DFT results

DFT (r2SCAN) gives the (101) surface of Zr4CuP in P4/mcc (ending in 2 Zr over CuP) a surface energy per unit area of 1.78 J/m2. r²SCAN+U gives the (110) facet of Cd2Mn3O8 (cadmium manganese oxide) in C2/m, No. 12 (terminated by O over O and Cd) a surface energy per unit area of 1.25 J/m2.